{"compound": "TaMnCrS6", "space_group": "Cm", "method": "optB86b-vdW", "DOS within ~0.4 eV of EF [states/eV per atom]": 0.317, "spin polarization P close to the Fermi level [%]": 23.89, "highest spin magnetic moment among all atomic sites [μB]": 2.942}